First-principles data

When the etch step Cl2(g) → Cl (on a further Si) + Cl (on a further Si), with the surface's Si-Si and Si-Si parted, and Si-H formed (the first reaction of Cl2 near the Si-Si back bond of (*Si)2SiCl2; once the site has reacted with 1 HCl) on Si(111) with one H bonded to every outermost Si atom (1.15 nm² cell) is calculated with r²SCAN+rVV10, the Cl-Cl distance at the transition state, a bond that the reaction breaks is 2.44 Å and the lower bound on the imaginary frequency of the first-order saddle point is 356 cm-1.